Ge2STe (Pm), +1.6% biaxial strain in the (100) plane / DFT (PBE) / cell length a 4.338 Å / b-axis length 4.068 Å / cell parameter along the c axis 6.116 Å / mass per unit volume 4.722 g cm⁻³ / mean nearest-neighbour (NN) spacing 2.562 Å / min. Te–1NN distance 2.849 Å
CsSnF3 (cesium tin fluoride) (Pm-3m) / PET-OMat-S (machine-learned potential) / bulk modulus 41 GPa